1. orthorhombic Nb8AsP7 (Cmm2), pressure: 3 GPa: N12 density of states within about 0.4 eV of the Fermi level 0.228 states/eV per atom
2. triclinic MoWV8 (P-1): AM05 density of states within about 0.4 eV of the Fermi level 1.361 states/eV per atom
3. trigonal Ti2Mo2Se5Te3 (P3m1), +1% biaxial strain parallel to (0001): vdW-DF3-opt1 density of states within about 0.4 eV of the Fermi level 0.414 states/eV per atom, energy relative to the unstrained cell 1.913 meV/atom, mean in-plane stress, positive in tension 1.318 GPa
4. ZnTe (P63/mmc): r²SCAN+SOC density of states within about 0.4 eV of the Fermi level 0.285 states/eV per atom
5. orthorhombic HfNb2Ni6Ga3 (Immm): BEEF-vdW density of states within about 0.4 eV of the Fermi level 0.700 states/eV per atom
6. MnCoRuSn (Pmmm): DFT (LDA) density of states within about 0.4 eV of the Fermi level 0.688 states/eV per atom, spin polarisation near the Fermi level 44.98 %, largest spin moment on one atom 3.196 μB
7. CoO (R3m): DFT (LDA) density of states within about 0.4 eV of the Fermi level 1.050 states/eV per atom, largest spin moment on one atom 1.764 μB [measured: CoO (Fm-3m): ordered moment = 3.8 μB (for Co, bulk)]
8. monoclinic V4TiO8 (C2/m): DFT (PBEsol) (remark: not the ground state) density of states within about 0.4 eV of the Fermi level 0.665 states/eV per atom, spin polarisation near the Fermi level 61.48 %, largest spin moment on one atom 1.380 μB
9. In2SbAlP3As (Pm): WC density of states within about 0.4 eV of the Fermi level 0.125 states/eV per atom
10. tetragonal Sc2BiO2 (I4/mmm): r²SCAN+rVV10 density of states within about 0.4 eV of the Fermi level 0.116 states/eV per atom
11. orthorhombic Zr6Cr3Ir2Au (Cmmm): TM density of states within about 0.4 eV of the Fermi level 0.773 states/eV per atom, spin polarisation near the Fermi level -41.86 %, largest spin moment on one atom 1.720 μB
12. monoclinic TaVIr10 (C2/m): DFT (PBEsol) (remark: doubtful: it relaxed to a cell whose proportions differ from the given one's by over 8%) density of states within about 0.4 eV of the Fermi level 0.706 states/eV per atom, shear modulus (Hill average) 224.3 GPa, Young's modulus (Hill average) 557.3 GPa, highest zone-centre vibration of the computed cell 232.7 cm⁻¹, energy of mixing from VIr5 and TaIr5 in the Cmmm structure 7.682 meV/atom, Poisson's ratio (Hill average) 0.242
13. tetragonal V3Ta2MoC6 (P4mm): AM05 density of states within about 0.4 eV of the Fermi level 0.493 states/eV per atom
14. monoclinic BaMgPdZn (Cm): r²SCAN+SOC density of states within about 0.4 eV of the Fermi level 0.529 states/eV per atom
15. magnetite (ferrosoferric oxide), [001] axis strained uniaxially by -3%: hybrid DFT (HSE06) density of states within about 0.4 eV of the Fermi level 0.144 states/eV per atom, spin polarisation near the Fermi level -100 %, largest spin moment on one atom 4.010 μB, energy relative to the unstrained cell 1.531 meV/atom, uniaxial stress, positive in tension -4.569 GPa [measured: unstrained Fe3O4 (Fd-3m): ordered moment = 3.82 μB (for Fe, A site, polarized neutron diffraction)]
16. monoclinic Ba2SnGe (C2): DFT (r2SCAN) density of states within about 0.4 eV of the Fermi level 0.399 states/eV per atom